Simulation summary

With r²SCAN+D3(BJ), we obtain for 1T-zirconium ditelluride (uniaxial strain ε = +1% along [11-20]) a mean transverse strain of -0.220 %.
With r²SCAN+D3(BJ), we obtain for ordered Al0.5Ga0.5Se (space group Cm, No. 8) (remark: without LO-TO splitting) a highest zone-center phonon frequency of 417 cm-1.
Calculations on Ba2HFI2 (space group P-4m2, No. 115) with PET-MAD-S 1.6 (machine-learned potential) yield a volume of 29.0 Å³/atom.
With PBEsol, we obtain for chalcopyrite CuBSe2 (space group I-42d) a formation energy of -0.13 eV/atom.